Calculated properties

- substitutional indium (In_Hf) near the interface in an amorphous HfO$_2$-on-In$_3$GaZn$_2$O$_8$ stack, both layers amorphous, 0.0 Å into the amorphous In3GaZn2O8 from interface 1, at a site bonded to 6 O, Fermi level at the VBM of amorphous In3GaZn2O8, against tetragonal In and hcp Hf: HISS (remark: one site in one model; a hybrid's energy for a metal is a doubtful reference; not checked against measurements) E$_f$ (q = +1) 5.82 eV, E$_f$ (q = 0) 7.94 eV, E$_f$ (q = -1) 9.07 eV
- interstitial O in amorphous In-Ga-Zn oxide (In:Ga:Zn = 3:2:1), at a site where it rests at charge 0 as a peroxide ion, with O bonded to In at 2.28 Å, In at 2.43 Å, In at 2.49 Å, and O bonded to In at 2.14 Å, In at 2.20 Å, In at 2.43 Å, Fermi level at the conduction band minimum, against ½O2: HSE06 (remark: a learned potential made the glass; not checked against measurements, and a related check on crystals missed; a single hole may be bound too weakly; one site in one model; a lower form of another sort isn't counted) E$_f$ (q = -1) 0.19 eV